Calculated properties

formula, symmetry, case, functional, remark, result
Heusler YCu2In, Fm-3m, -, r2SCAN-L, -, mean density of states in a window of roughly ±0.2 eV centred on EF 0.354 states/eV per atom; ⟨vF⟩ 6.834 10⁵ m/s
RbNa2AuO2, Pnnm, "Ca replacing Na, 1 in 16", r2SCAN+rVV10, doubtful, total magnetic moment per cell 0.000 Bohr magnetons; highest spin moment of any atom 0.000 Bohr magnetons
LaLuRh5B4, Fmm2, -, PET-OMAD-S (machine-learned potential), -, ΔHf -0.7 eV/atom
Mg2ZnO3, Ama2, -, LDA, -, computed smallest direct gap 1.990 eV
PdTe2, Pnma, "Se replacing Te (site 2 of 2), 1 in 16", N12, -, mean density of states in a window of roughly ±0.4 eV centred on EF 0.464 states/eV per atom
Be2Ru (10-10) surface, P6_3/mmc, 7.5 Å film, r²SCAN, -, γ_surf 3.1 J m-2
BaTeS3 (001) surface, Pnma, 16.5 Å film, WC, -, CBM depth below vacuum 2.8 eV
Y6Zn5Sn, C2/m, "Ni replacing Zn (site 2 of 3), 1 in 10", WC, doubtful: it includes the strain energy of another functional's geometry, substitution energy E_sub 0.0 eV
Cs3RbCu2As2, Pm, "K replacing Rb, 1 in 4", r²SCAN, -, substitution energy E_sub 0.0 eV
NbMo2Pt2Si6, Cm, -, PBEsol, -, Debye temperature from elastic wave velocities 401.8 K
HfTi3P2 (100) surface, I4mm, 3.6 Å film, SCAN+rVV10, -, mean density of states in a window of roughly ±0.2 eV centred on EF 1.169 states/eV per atom
SrScPt2Zn (100) surface, I-4m2, 10.4 Å film, HSE12s, -, mean density of states in a window of roughly ±0.2 eV centred on EF 0.340 states/eV per atom